zinc-blende GaAs (F-43m), Sn on As's site, charge -1, no free-carrier scattering, 1e20 defects/cm³; PBEsol (partly with r2SCAN force constants) + T-matrix and Boltzmann transport (remark: the same calculation in r2SCAN missed its lab check on dopants that give free carriers; the defect's scattering is probably a little low); mean defect-induced phonon scattering rate at 0.5 THz: 0.018 ns⁻¹; mean defect-induced phonon scattering rate at 1 THz: 0.46 ns⁻¹; mean defect-induced phonon scattering rate at 1.5 THz: 14 ns⁻¹; mean defect-induced phonon scattering rate at 2 THz: 75 ns⁻¹; mean defect-induced phonon scattering rate at 3 THz: 43 ns⁻¹; mean defect-induced phonon scattering rate at 4 THz: 3.2 ns⁻¹
beta-Ga2O3, substitutional Mg impurity at the Ga site (MgGa), octahedral Ga site, -1 charge state, free-carrier scattering neglected, defect concentration 1×10²⁰ cm⁻³; PBEsol (partly with r2SCAN force constants) + T-matrix and Boltzmann transport (remark: the same calculation in r2SCAN missed its lab check on dopants that give free carriers; the defect's scattering is probably a little low; the longest shear waves are probably too slow); mean defect-induced phonon scattering rate at 1 THz: 0.067 ns⁻¹
c-BN, substitutional W impurity at the B site (WB), charge 0, 1 unpaired e⁻, defect conc. 1E20/cm³; r2SCAN + T-matrix and Boltzmann transport (remark: this method missed its lab check; leaves out scattering by the defect's spin or reorientation; the force constants are rough); mean defect-induced phonon scattering rate at 3 THz: 470 ns⁻¹; mean defect-induced phonon scattering rate at 4 THz: 190 ns⁻¹; mean defect-induced phonon scattering rate at 6 THz: 33 ns⁻¹; mean defect-induced phonon scattering rate at 8 THz: 44 ns⁻¹; mean defect-induced phonon scattering rate at 12 THz: 110 ns⁻¹; mean defect-induced phonon scattering rate at 16 THz: 150 ns⁻¹
4H-SiC (P63mc), Pb on C's site, 4H polytype, hexagonal (h) C site, neutral, 1e20 defects/cm³; r2SCAN + T-matrix and Boltzmann transport (remark: this method missed its lab check); mean defect-induced phonon scattering rate at 2 THz: 11 ns⁻¹; mean defect-induced phonon scattering rate at 3 THz: 1000 ns⁻¹; mean defect-induced phonon scattering rate at 4 THz: 130 ns⁻¹; mean defect-induced phonon scattering rate at 6 THz: 49 ns⁻¹; mean defect-induced phonon scattering rate at 8 THz: 120 ns⁻¹; mean defect-induced phonon scattering rate at 12 THz: 120 ns⁻¹
wurtzite ZnO (P63mc), As on Zn's site, charge +3, no free-carrier scattering, 1e20 defects/cm³; HSE06 (partly with r2SCAN force constants) + T-matrix and Boltzmann transport (remark: the same calculation in r2SCAN missed its lab check on dopants that give free carriers; the defect's scattering is probably a little low); mean defect-induced phonon scattering rate at 1.5 THz: 6.5 ns⁻¹; mean defect-induced phonon scattering rate at 2 THz: 59 ns⁻¹; mean defect-induced phonon scattering rate at 3 THz: 130 ns⁻¹; mean defect-induced phonon scattering rate at 4 THz: 120 ns⁻¹
rutile SnO2, substitutional W impurity at the Sn site (WSn), charge +2, defect conc. 1E20 cm-3, w/o free-carrier scattering; HSE06 (partly with r2SCAN force constants) + T-matrix and Boltzmann transport (remark: the same calculation in r2SCAN missed its lab check on dopants that give free carriers; the defect's scattering is probably a little low; the change in the bonds probably reaches beyond the atoms calculated); mean defect-induced phonon scattering rate at 1.5 THz: 2.0 ns⁻¹; mean defect-induced phonon scattering rate at 2 THz: 50 ns⁻¹; mean defect-induced phonon scattering rate at 3 THz: 88 ns⁻¹; mean defect-induced phonon scattering rate at 4 THz: 75 ns⁻¹; mean defect-induced phonon scattering rate at 6 THz: 67 ns⁻¹; mean defect-induced phonon scattering rate at 8 THz: 110 ns⁻¹
diamond-cubic Ge (Fd-3m), Se on Ge's site, charge +1, 1 unpaired electron, no free-carrier scattering, 1e20 defects/cm³; PBEsol (partly with r2SCAN force constants) + T-matrix and Boltzmann transport (remark: the same calculation in r2SCAN missed its lab check on dopants that give free carriers; leaves out scattering by the defect's spin or reorientation; from a small supercell, whose images affect the defect strongly; the host's gap nearly or wholly closes in this functional; sensitive to a small gap between the defect's levels); mean defect-induced phonon scattering rate at 0.5 THz: 0.075 ns⁻¹; mean defect-induced phonon scattering rate at 1 THz: 1.5 ns⁻¹; mean defect-induced phonon scattering rate at 1.5 THz: 15 ns⁻¹; mean defect-induced phonon scattering rate at 2 THz: 43 ns⁻¹; mean defect-induced phonon scattering rate at 3 THz: 25 ns⁻¹; mean defect-induced phonon scattering rate at 4 THz: 30 ns⁻¹
baddeleyite-type HfO2, substitutional C impurity at the Hf site (CHf), q = 0, C displaced into an interstitial–vacancy-like geometry, n_def = 1 × 10²⁰ cm⁻³; r2SCAN + T-matrix and Boltzmann transport (remark: this method missed its lab check; the host's anharmonic force constants fit less well than usual); mean defect-induced phonon scattering rate at 1.5 THz: 13 ns⁻¹; mean defect-induced phonon scattering rate at 2 THz: 41 ns⁻¹; mean defect-induced phonon scattering rate at 3 THz: 100 ns⁻¹; mean defect-induced phonon scattering rate at 4 THz: 110 ns⁻¹; mean defect-induced phonon scattering rate at 6 THz: 140 ns⁻¹; mean defect-induced phonon scattering rate at 8 THz: 150 ns⁻¹
zinc-blende AlAs (F-43m), C on Al's site, neutral, 1 unpaired electron, 1e20 defects/cm³; HSE06 (partly with r2SCAN force constants) + T-matrix and Boltzmann transport (remark: the same calculation in r2SCAN missed its lab check; leaves out scattering by the defect's spin or reorientation; the change in the bonds probably reaches beyond the atoms calculated; from a small supercell, whose images affect the defect strongly); mean defect-induced phonon scattering rate at 0.5 THz: 0.013 ns⁻¹; mean defect-induced phonon scattering rate at 1 THz: 0.23 ns⁻¹; mean defect-induced phonon scattering rate at 1.5 THz: 1.4 ns⁻¹; mean defect-induced phonon scattering rate at 2 THz: 5.9 ns⁻¹; mean defect-induced phonon scattering rate at 3 THz: 38 ns⁻¹; mean defect-induced phonon scattering rate at 4 THz: 35 ns⁻¹
zinc blende InP (#216), substitutional Ta impurity at the In site (TaIn), charge +2, defect conc. 1E20 cm-3, w/o free-carrier scattering; HSE06 (partly with r2SCAN force constants) + T-matrix and Boltzmann transport (remark: the same calculation in r2SCAN missed its lab check on dopants that give free carriers; the defect's scattering is probably a little low; from a small supercell, whose images affect the defect strongly); mean defect-induced phonon scattering rate at 0.5 THz: 0.065 ns⁻¹; mean defect-induced phonon scattering rate at 1 THz: 1.8 ns⁻¹; mean defect-induced phonon scattering rate at 1.5 THz: 22 ns⁻¹; mean defect-induced phonon scattering rate at 2 THz: 51 ns⁻¹; mean defect-induced phonon scattering rate at 3 THz: 33 ns⁻¹
diamond cubic Si (Fd-3m), Te on Si's site, charge +2, no free-carrier scattering, 1e20 defects/cm³; PBEsol (partly with r2SCAN force constants) + T-matrix and Boltzmann transport (remark: the same calculation in r2SCAN missed its lab check on dopants that give free carriers); mean defect-induced phonon scattering rate at 1 THz: 0.57 ns⁻¹; mean defect-induced phonon scattering rate at 1.5 THz: 4.9 ns⁻¹; mean defect-induced phonon scattering rate at 2 THz: 51 ns⁻¹; mean defect-induced phonon scattering rate at 3 THz: 93 ns⁻¹; mean defect-induced phonon scattering rate at 4 THz: 71 ns⁻¹; mean defect-induced phonon scattering rate at 6 THz: 69 ns⁻¹
wurtzite GaN, substitutional Fe impurity at the Ga site (FeGa), 1 × 10^20 defects per cm^3, each with charge +1 and 4 unpaired electrons, no phonon scattering by free carriers; PBEsol (partly with r2SCAN force constants) + T-matrix and Boltzmann transport (remark: the same calculation in r2SCAN missed its lab check on dopants that give free carriers; the defect's scattering is probably a little low; leaves out scattering by the defect's spin or reorientation; from a small supercell, whose images affect the defect strongly; sensitive to a small gap between the defect's levels); mean defect-induced phonon scattering rate at 1 THz: 0.25 ns⁻¹; mean defect-induced phonon scattering rate at 1.5 THz: 1.4 ns⁻¹; mean defect-induced phonon scattering rate at 2 THz: 4.5 ns⁻¹; mean defect-induced phonon scattering rate at 3 THz: 21 ns⁻¹; mean defect-induced phonon scattering rate at 4 THz: 44 ns⁻¹; mean defect-induced phonon scattering rate at 6 THz: 49 ns⁻¹
ZnInGaO4 (R3m), Fe on Ga's site, ordered model, charge +1, 4 unpaired electrons, no free-carrier scattering, 1e20 defects/cm³; PBEsol (partly with r2SCAN force constants) + T-matrix and Boltzmann transport (remark: the same calculation in r2SCAN missed its lab check on dopants that give free carriers; the defect's scattering is probably a little low; leaves out scattering by the defect's spin or reorientation; the change in the bonds probably reaches beyond the atoms calculated; the real, disordered material conducts heat much less well); mean defect-induced phonon scattering rate at 0.5 THz: 0.0049 ns⁻¹; mean defect-induced phonon scattering rate at 1 THz: 0.061 ns⁻¹; mean defect-induced phonon scattering rate at 1.5 THz: 0.27 ns⁻¹; mean defect-induced phonon scattering rate at 2 THz: 0.88 ns⁻¹; mean defect-induced phonon scattering rate at 3 THz: 11 ns⁻¹; mean defect-induced phonon scattering rate at 4 THz: 16 ns⁻¹
wurtzite BeO (P63mc), Zn on Be's site, neutral, 1e20 defects/cm³; HSE06 (partly with r2SCAN force constants) + T-matrix and Boltzmann transport (remark: the same calculation in r2SCAN missed its lab check); mean defect-induced phonon scattering rate at 3 THz: 6.4 ns⁻¹; mean defect-induced phonon scattering rate at 4 THz: 86 ns⁻¹; mean defect-induced phonon scattering rate at 6 THz: 160 ns⁻¹; mean defect-induced phonon scattering rate at 8 THz: 67 ns⁻¹; mean defect-induced phonon scattering rate at 12 THz: 76 ns⁻¹; mean defect-induced phonon scattering rate at 16 THz: 91 ns⁻¹
C (Fd-3m), Sc on C's site, charge -1, no free-carrier scattering, 1e20 defects/cm³; r2SCAN + T-matrix and Boltzmann transport (remark: this method missed its lab check on dopants that give free carriers); mean defect-induced phonon scattering rate at 4 THz: 35 ns⁻¹; mean defect-induced phonon scattering rate at 6 THz: 88 ns⁻¹; mean defect-induced phonon scattering rate at 8 THz: 40 ns⁻¹; mean defect-induced phonon scattering rate at 12 THz: 89 ns⁻¹; mean defect-induced phonon scattering rate at 16 THz: 190 ns⁻¹; mean defect-induced phonon scattering rate at 24 THz: 130 ns⁻¹
α-Al2O3 (#167), F in an interstitial position (F_i), charge -1, defect conc. 1E20 cm-3, w/o free-carrier scattering; r2SCAN + T-matrix and Boltzmann transport (remark: this method missed its lab check on dopants that give free carriers; the defect's scattering is probably a little low); mean defect-induced phonon scattering rate at 2 THz: 0.54 ns⁻¹; mean defect-induced phonon scattering rate at 3 THz: 2.9 ns⁻¹; mean defect-induced phonon scattering rate at 4 THz: 12 ns⁻¹; mean defect-induced phonon scattering rate at 6 THz: 140 ns⁻¹; mean defect-induced phonon scattering rate at 8 THz: 110 ns⁻¹; mean defect-induced phonon scattering rate at 12 THz: 150 ns⁻¹